Computed values

DFT-r2SCAN gives Ca3Ag2Au9 (space group Immm) a density of states at the Fermi energy including spin-orbit interaction of 0.26 per eV per atom.

DFT-r2SCAN gives Pd2GeSb (space group Pmc21) a density of states at the Fermi energy including spin-orbit interaction of 0.41 per eV per atom.

DFT-r2SCAN gives Mg3TaPt12 (space group P4/mmm) a density of states at the Fermi energy including spin-orbit interaction of 0.72 per eV per atom and a cohesive energy with SOC of 5.31 eV/atom.

DFT-r2SCAN predicts that Sc2CoIr5B2 (space group P4/mbm) has a density of states at the Fermi energy including spin-orbit interaction of 0.40 per eV per atom and a cohesive energy with SOC of 6.43 eV/atom.

DFT-r2SCAN predicts that V4WCr5 (space group P4/mmm) has a density of states at the Fermi energy including spin-orbit interaction of 0.79 per eV per atom and a cohesive energy with SOC of 4.31 eV/atom.

DFT-r2SCAN predicts that Ni3PtAl4 (space group R3) has a density of states at the Fermi energy including spin-orbit interaction of 0.23 per eV per atom and a cohesive energy with SOC of 4.90 eV/atom.

DFT-r2SCAN gives YIr2 (space group P63/mmc) a density of states at the Fermi energy including spin-orbit interaction of 0.23 per eV per atom and a cohesive energy with SOC of 6.50 eV/atom.

DFT-r2SCAN gives Ba2PtAg3 (space group Fmmm) a density of states at the Fermi energy including spin-orbit interaction of 0.37 per eV per atom.

DFT-r2SCAN gives La3PdSn2 (space group Pnma) a density of states at the Fermi energy including spin-orbit interaction of 0.39 per eV per atom.

DFT-r2SCAN gives Zr6MnBi2 (space group P-62m) a density of states at the Fermi energy including spin-orbit interaction of 0.56 per eV per atom.

r2SCAN+rVV10 predicts that NiCo3Te8 (space group C2/m) has a density of states at the Fermi energy including spin-orbit interaction of 0.38 per eV per atom.

DFT-r2SCAN gives K3Ag2PbF9 (space group P-3m1) a density of states at the Fermi energy including spin-orbit interaction of 0.28 per eV per atom.

DFT-r2SCAN gives HfTaSi2As2 (space group P4mm) a density of states at the Fermi energy including spin-orbit interaction of 0.23 per eV per atom.

DFT-r2SCAN gives WMo2 (space group P-1) a density of states at the Fermi energy including spin-orbit interaction of 0.47 per eV per atom.

DFT-r2SCAN gives ordered Hf1.5Ti0.5BiP (space group P3m1) a density of states at the Fermi energy including spin-orbit interaction of 0.25 per eV per atom.

DFT-r2SCAN gives Cu8Sb (space group I4/mmm) a density of states at the Fermi energy including spin-orbit interaction of 0.31 per eV per atom.